the reaction CuI* → Cu* + I* on Al-terminated θ-CuAl2(001) precovered with 21.9 Cu per nm², 1.46 nm² cell / rev-vdW-DF2 (remark: the layer has a lower arrangement that the search missed; the barrier may be far too high, as the path may not begin at the reactant's lowest pose; the surface itself rearranges; counts from the reactant's rearranged layer; the top may be too high, as its layer is in a higher form than the reactant's; the layer is metastable) / d(Cu–I) at the transition state for the bond being cleaved: 3.46 Å / magnitude of the imaginary frequency at the transition state in the rigid-slab approximation: 20 1/cm / q_ads(TS), net Bader charge: -0.37 e / zero-point energy correction to the forward activation energy: 0.00 eV